Computed values

RbCaAs (space group P4/nmm)
functional: r2SCAN
volume: 35 Å3/atom

intermetallic NpHg2Cd2 (space group C2/m, No. 12)
functional: r2SCAN
volume: 25 Å3/atom

LiBeSi (space group P63/mmc)
functional: PBE
volume: 13 Å3/atom

YRhTe (yttrium rhodium telluride) (space group F-43m, No. 216)
functional: r²SCAN+rVV10
volume: 23 Å3/atom

CePdBi (space group P63/mmc)
functional: r²SCAN+rVV10
volume: 25 Å3/atom

LuOs2BeC (lutetium osmium beryllium carbide) (space group Cmcm, No. 63)
functional: r2SCAN
volume: 14 Å3/atom

CsPdSb (cesium palladium antimonide) (space group P4/nmm, No. 129)
functional: r²SCAN+rVV10
volume: 32 Å3/atom

Na2TlCuO2 (sodium thallium copper oxide) (space group I4/mmm, No. 139)
functional: r²SCAN+rVV10
volume: 16 Å3/atom

thallium magnesium trichloride (space group Pnma, No. 62)
functional: r²SCAN+rVV10
volume: 24 Å3/atom

Ba3Ag4S5 (barium silver sulfide) (space group R-3m, No. 166)
functional: r²SCAN+rVV10
volume: 25 Å3/atom

LaMnSi (lanthanum manganese silicide) (space group P4/nmm, No. 129)
functional: r2SCAN
volume: 22 Å3/atom

ScGaS3 (space group P-3m1)
functional: r²SCAN+D4
volume: 22 Å3/atom

Li2PtSi3 (lithium platinum silicide) (space group P-6m2, No. 187)
functional: r2SCAN
volume: 15 Å3/atom

Ba2Mo3ReP4 (barium molybdenum rhenium phosphide) (space group P4_2/mcm, No. 132)
functional: PBE
volume: 21 Å3/atom

GaHf11N12 (gallium hafnium nitride) (space group P-62m, No. 189)
functional: r2SCAN
volume: 12 Å3/atom

intermetallic HoCuPb (space group P6_3mc, No. 186)
functional: r2SCAN
volume: 22 Å3/atom